{"formula": "BaTe2O6", "sg": "No. 63", "xc": "r2SCANh", "remark": "without LO-TO splitting", "maximum zone-center phonon frequency (no LO-TO splitting) [cm⁻¹]": 831}